Simulation summary

Within SevenNet-l3i5+D3(BJ) (machine-learned potential), tetragonal O$_4$Sn$_3$Zn in I4mm (under uniaxial strain of -1% in the [001] direction) is found to have a strain energy per atom of 0.150 meV atom⁻¹ and a σ (uniaxial, tension positive) of -0.282 GPa.
Within PET-OMat-S (machine-learned potential), a 2D slab of germanium monoselenide (in-plane ε$_{xx}$ = ε$_{yy}$ = -0.5%) is found to have a strain energy per atom of 0.388 meV atom⁻¹ and a mean in-plane 2D stress (positive = tensile) of -0.215 N/m.
Within optB88-vdW, rhombohedral BrIPb in R3m (ε$_{biax}$ = +1.2% in the (0001) plane) is found to have a strain energy per atom of 0.900 meV atom⁻¹ and a mean in-plane stress σ$_∥$ (positive = tensile) of 0.293 GPa.
Ta3NbO10 in Pm (+1% biaxial strain in the (001) plane) was studied in SevenNet-l3i5 (machine-learned potential), where its strain energy per atom equals 2.262 meV atom⁻¹ and its mean in-plane stress σ$_∥$ (positive = tensile) equals 2.457 GPa.
Within DFT-PBE, MgZn2O3 in Cmc21 (-2% biaxial strain in the (010) plane) is found to have a strain energy per atom of 5.706 meV atom⁻¹ and a mean in-plane stress σ$_∥$ (positive = tensile) of -3.542 GPa.
tetragonal gallium(II) selenide in I4/mcm (under uniaxial strain of +2.4% in the [110] direction) was studied in DFT-PBEsol, where its strain energy per atom equals 1.659 meV atom⁻¹ and its σ (uniaxial, tension positive) equals 1.108 GPa.
W2MoGeSi5 in Cm (+2% biaxial strain in the (100) plane) was studied in MACE-MPA-0 (machine-learned potential), where its strain energy per atom equals 18.94 meV atom⁻¹ and its mean in-plane stress σ$_∥$ (positive = tensile) equals 10.52 GPa.
Within PET-OMAD-S (machine-learned potential), trigonal Al$_2$AsGaSb$_2$ in P3m1 (ε$_{biax}$ = +1% in the (10$\bar{1}$0) plane) is found to have a strain energy per atom of 1.705 meV atom⁻¹ and a mean in-plane stress σ$_∥$ (positive = tensile) of 1.028 GPa.